Calculated properties

[PBE] iridium disulphide (IrS₂) (Pa3̄, #205), (001) slab, 8.5-Å-thick slab: electron work function = 5.00 eV
[PBE] Co6MoSi6 (P6/mmm), (10-11) surface, 7.3 Å film: electron work function = 4.95 eV
[PBE] LaY (P6̄m2, #187), (112̄0) slab, 5.3-Å-thick slab: electron work function = 2.88 eV
[r2SCAN] B2 WMo (Pm-3m), (110) surface, 13.3 Å film: electron work function = 4.67 eV
[PBEsol] TaSnS₄ (P2/m, #10), sheet, 2L: electron work function = 5.61 eV
[PBEsol] CoNiB2 (Pmn21), (100) surface, 5.9 Å film: electron work function = 5.33 eV
[PBEsol] VNiSi (F4̄3m, #216), (110) slab, 7.7-Å-thick slab: electron work function = 4.87 eV
[PBEsol] Sc₄COCl₄, V_Cl⁰ (site 1 of 2) in a sheet, supercell size: 20 atoms (remark: doubtful): electron work function = 4.01 eV
[PBEsol] HfNbC₂ (P6̄m2, #187), (112̄0) slab, 8.0-Å-thick slab: electron work function = 3.81 eV
[vdW-DF-cx] TaWS₄ (Cm, #8), sheet, 2L: electron work function = 6.04 eV
[PBE] TaWO₄ (Cmmm, #65), (010) slab, 7.1-Å-thick slab: electron work function = 5.19 eV
[r2SCAN] BC31, sheet: electron work function = 5.07 eV
[PBE] W₃MoTe₇Se (Pm, #6), sheet, 1-layer-thick film (remark: doubtful): electron work function = 4.31 eV
[PBEsol] CoNiSi₂ (Pmn2₁, #31), (010) slab, 5.2-Å-thick slab: electron work function = 4.99 eV
[PBE] B20 cobalt monosilicide (P2₁3, #198), (001) slab, 4.4-Å-thick slab: electron work function = 4.62 eV [measured: CoSi (P213): work function 4.87 eV (polycrystal)]
[PBE] Mo₅As₄ (I4/m, #87), (110) slab, 20.3-Å-thick slab: electron work function = 4.11 eV